When LuCu$_5$S$_4$ (P2/m, monoclinic) is calculated with DD-r2SCANH with spin-orbit coupling, the DD-r2SCANH minimum direct gap minus fundamental gap is 0.12 eV. When NaBe$_2$(BO$_3$)F$_2$ (R32, rhombohedral) (wavelength: 1064) is calculated with crystal optics for second-harmonic generation (r2SCAN's bands, shifted to HSE06's gap), the 1064 nm birefringence is 0.074 and the shortest phase-matched second-harmonic wavelength is 168 nm. We ran r2SCAN+rVV10 on CsMn2SbS (I4mm) and found that its E$_{form}$ is -0.83 eV/atom. When NaPb$_3$Se$_4$ (Pm$\bar{3}$m, cubic) is calculated with r²SCAN, the mean atomic volume is 27.6 Å^3/atom. When ThFe2B2 (I4/mmm) is calculated with GGA-PBE, the crystal density is 9.34 g/cm³, the energy relative to the most stable decomposition products is 22 meV atom⁻¹, the cohesive energy is 6.15 eV/atom and the density of states at the Fermi level is 0.78 per eV per atom. When Cs$_3$Ni$_2$O$_4$ (Cmcm, orthorhombic) is calculated with r2SCAN+rVV10 (remark: the magnetic order is undecided), the maximum local magnetic moment is 0.35 μ_B, the magnetization is 0.07 T, the Fermi-level spin polarization magnitude is 100 % and the lowest energy among non-FM spin configurations, referenced to FM is 0.0 meV per magnetic atom. We ran r²SCAN on ZrTiPb (I4/mmm) and found that its maximum local magnetic moment is 0.92 μ_B, its magnetization is 0.00 T, its Fermi-level spin polarization magnitude is 0.0 % and its lowest energy among non-FM spin configurations, referenced to FM is -3 meV per magnetic atom. When Be$_3$N$_2$ (P6$_3$/mmc, hexagonal) is calculated with GGA-PBE, the shear modulus μ is 174 GPa and the Young's modulus is 411 GPa. When AcScO3 (Pnma) is calculated with r²SCAN, the E$_{form}$ is -3.82 eV/atom. We ran GGA-PBE on Cu$_2$WTe$_4$ (I$\bar{4}$2m, tetragonal) and found that its E$_{form}$ is -0.04 eV/atom. When KMgSb (P4/nmm, tetragonal) is calculated with r2SCANh, the E$_{form}$ is -0.78 eV/atom. We ran r2SCAN+rVV10 on Li$_2$EuBe$_2$Ge$_2$ (P6$_3$/mmc, hexagonal) and found that its mean atomic volume is 16.5 Å^3/atom. We ran GGA-PBE on Li$_2$PdH$_4$ (I4/mmm, tetragonal) and found that its E$_{form}$ is -0.31 eV/atom. When Ca$_6$GeBi$_2$ (P$\bar{6}$2m, hexagonal) is calculated with r2SCAN+rVV10, the crystal density is 4.37 g/cm³, the energy relative to the most stable decomposition products is 60 meV atom⁻¹, the cohesive energy is 3.30 eV/atom and the density of states at the Fermi level is 0.54 per eV per atom. We ran r2SCAN+rVV10 on Mg$_3$NiS$_4$ (Pm$\bar{3}$m, cubic) and found that its maximum local magnetic moment is 1.37 μ_B, its magnetization is 0.00 T and its lowest energy among non-FM spin configurations, referenced to FM is -294 meV per magnetic atom. When LiFeO$_2$ (R$\bar{3}$m, rhombohedral) is calculated with r2SCAN+U, the crystal density is 4.78 g/cm³. In experiments on LiFeO2 (cubic, Fm-3m), the density is 4.368 g/cm³ (single crystal). We ran GGA-PBE on LaB$_2$C$_2$ (I4/mcm, tetragonal) and found that its E$_{form}$ is -0.43 eV/atom. When Au2O3 (Fdd2) is calculated with r2SCAN+rVV10, the shear modulus μ is 46 GPa and the Young's modulus is 122 GPa. When LaPtI (P$\bar{3}$m1, trigonal) is calculated with r2SCAN+rVV10, the calculated band gap is 1.22 eV. When TlVHBr$_2$ (Cmcm, orthorhombic) (transition: Néel) is calculated with r2SCAN+U+rVV10 fit to orders, the Weiss constant from a fit to ordered spin states is -794 K, the spin-wave bandwidth from exchange constants fitted to magnetic orderings is 132 meV and the spin-wave velocity v$_{sw}$ from exchange constants fitted to different magnetic orders is 56.5 km/s. We ran HSE on TlCaBr$_3$ (Cmcm, orthorhombic) and found that its calculated band gap is 4.52 eV. When ScCrN$_2$ (R$\bar{3}$m, rhombohedral) is calculated with r²SCAN, the mean atomic volume is 10.0 Å^3/atom. We ran r²SCAN on BaHgPb (P3m1, trigonal) and found that its net magnetization is 0.00 Bohr magnetons per atom. When PdCrF$_6$ (P$\bar{1}$, triclinic) is calculated with r2SCAN+U, the crystal density is 4.72 g/cm³.